DFT results

When the FSSm(100) surface (No. 129) (3.9 Å film) is calculated with HSE (remark: doubtful: it includes the strain energy of another functional's geometry), the surface energy per unit area is 0.33 J/m2. We ran HSE12s on the Au4GaHf(100) surface (No. 65) (4.9 Å film) and found that its DOS near EF (about ±0.2 eV) is 0.565 states/eV per atom.